Computed values

* Ca3AlGeTe2 in R3m, spin-orbit: if heavy: Eliashberg theory (on r2SCAN's linear response, with PBEsol's spin-orbit correction) isotropic Eliashberg T_c 0.2 K, anisotropic Eliashberg T_c (r2SCAN, with any spin-orbit correction) 0.2 K, λ 0.38, α²F-weighted log-average phonon energy from r2SCAN, including any correction for SOC 14.0 meV, Sommerfeld constant from r2SCAN with any spin-orbit coupling correction included 3.87 mJ/(mol K²), defect-free London length λ_L calculated with r2SCAN, including the spin-orbit correction if any 135 nm
* CrB4O6N in P6_3mc: r2SCAN+U E_f -2.40 eV per atom
* Ca8Cr3RhV4O24 in P-1: r2SCAN+U theoretical density 4.53 g/cm3, formation energy ΔE_cp relative to the most competing phases 46 meV per atom
* Sc7B8O3 in R-3m: DFT (r2SCAN) E_f -1.70 eV per atom